Calculated properties

Task: estimate the HSEsol result for Al$_4$Ga$_2$N$_3$P$_3$ (Cm) (+2% (100) biaxial strain).
Answer: computed smallest direct gap 1.219 eV

Task: estimate the HSE06+D3 result for CTe$_2$ (Pbcn) (+2.4% equibiaxial strain in (001), other strain components zero).
Answer: computed smallest direct gap 1.781 eV

Task: estimate the AM05 result for Rb3NbO4 (I-42m) (+4.5% biaxial strain in the (100) plane).
Answer: computed smallest direct gap 3.332 eV

Q: What does B1WC give for Cu$_2$Mg$_2$Ba$_3$As$_4$ (P$\bar{3}$m1)?
A: The computed smallest direct gap is 1.309 eV.

Q: What does HSE06 give for NbAlO$_4$ (Cmcm)?
A: The computed smallest direct gap is 5.135 eV.

Q: What does HSE06 give for LaScAl2O6 (P4/mmm) (at 9 GPa)?
A: The computed smallest direct gap is 4.168 eV.

Task: estimate the HSE06 result for HgZn$_5$Se$_3$Te$_3$ (P3m1) (strained +6.75% in shear between [11$\bar{2}$0] and [1$\bar{1}$00]).
Answer: computed smallest direct gap 0.977 eV, energy relative to the unstrained cell 8.912 meV/atom and shear stress 1.519 GPa

Task: estimate the HSE06 result for Mg$_3$GeS$_2$Se$_2$ (Cmmm).
Answer: computed smallest direct gap 2.514 eV and median energy of the optical transitions 5.296 eV